Compound & Space group & Theory & Theoretical width of the largest electronic gap close to E$_{F}$ [eV] & Theoretical electronic gap between occupied and empty levels [eV] \\
\hline
Mo$_{2}$W$_{2}$S$_{3}$Te$_{5}$ & Pm, #6 & HSE06 & 0.512 & 0.512 \\